Calculated properties

compound & space group & system & theory & electron affinity χ [eV] & experimental value \\
\hline
Pb3SnI8 & P2/m & sheet, 1 layer & r2SCAN+D3(BJ) & 3.6 & - \\
silica (SiO$_2$) & I4$_1$/amd & (100) surface, 5.3 Å film & GGA-PBE & 3.0 & SiO2 (amorphous): electron affinity 0.9 eV (298 K) \\
fluorite calcium fluoride (111) & - & 15.9 Å film & GGA-PBE & 1.4 & - \\
reidite (ZrSiO4) & I41/a & (001) surface, 7.8 Å film & GGA-PBE & 3.4 & - \\